Computed values

* MnSb4O12 (space group No. 1): r2SCAN+U mean Bader basin volume (Mn) 6.8 Å³, mean Bader basin volume (Sb) 9.1 Å³, mean Bader basin volume (O) 13.1 Å³
* Na2Tl2PdO6 (space group No. 12): r2SCAN electrons per atom (filled shells, O 2p) 4.9, band centre from the valence band top (filled shells, O 2p) -2.20 eV
* KCu2Se2 (space group No. 139): r2SCAN mean Bader charge (K) 0.81 e, mean Bader charge (Cu) 0.43 e, mean Bader charge (Se) -0.84 e
* CaYTe2 (space group No. 166): r2SCAN+rVV10 mean Bader charge (Ca) 1.41 e, mean Bader charge (Y) 1.69 e, mean Bader charge (Te) -1.55 e
* RuBrCl5 (space group C2/c): r2SCAN+rVV10 mean Bader charge (Ru) 1.38 e, mean Bader charge (Br) 0.21 e, mean Bader charge (Cl) -0.32 e
* BaCuVS3 (space group No. 63): r2SCAN states at the Fermi level 0.080 per eV per atom
* BaSn2F10 (space group No. 15): r2SCAN electron density of states mass 0.68 m_e, effective density of conduction states at 300 K 1.4e+19 per cm³, distance to the next conduction band 0.75 eV, hole mass 17 m_e, hole density of states mass 14 m_e, effective density of valence states at 300 K 1.3e+21 per cm³
* Hg2SnSe4 (space group I-4): r2SCAN+rVV10 nearest neighbours (Sn–Se) 2.55 Å, nearest neighbours (Hg–Se) 2.68 Å
* RbTl2Ni2F7 (space group I4/mmm): r2SCAN+U computed least direct gap 4.16 eV, computed band gap with spin-orbit coupling 4.00 eV
* La6Ru2Rh (space group No. 12): r2SCAN resistivity times mean free path along worst axis 29.3 ×10⁻¹⁶ Ω m², spin polarisation of current 31 %
* LiAg3O2 (space group No. 72): r2SCAN shifted to the HSE06 gap computed onset above band gap 0.57 eV, onset of direct absorption at 10 per μm 3.22 eV, direct absorption at 589 nm 0.098 per μm, efficiency of an ideal solar cell 0.5 μm thick by direct absorption 12.3 %
* Li2ScNpF8 (space group No. 5): r2SCAN nearest neighbours (Li–F) 1.88 Å, nearest neighbours (Sc–F) 2.09 Å, nearest neighbours (Np–F) 2.34 Å